Simulation summary

an N vacancy near the interface of SiO2 on Si3N4 (model 2), 6.3 Å into the amorphous Si3N4 from interface 2, at a site bonded to 3 Si
functional: TASK
remark: one site in one model; the glass itself may hold the carrier; the same calculation in HSE06 missed its lab check
(+1/0) charge transition level above the VBM of amorphous Si3N4: 0.72 eV